| Compound | Symmetry | Method | Result |
|---|---|---|---|
| ordered SrTe₀.₂₅Se₀.₇₅ | R3̄m | optB88-vdW | hole effective mass (harmonic mean over directions) 0.456 m_e |
| ordered Sn₀.₅Ge₀.₅S₀.₂₅Te₀.₅Se₀.₂₅ | Pm | r²SCAN+rVV10 | hole effective mass (harmonic mean over directions) 0.538 m_e; highest Γ-point phonon frequency of the simulation cell 260.2 1/cm; E_mix (ref. Sn₂Ge₂SSe₃ and Sn₂Ge₂STe₃, both Pm) 16.98 meV atom⁻¹ |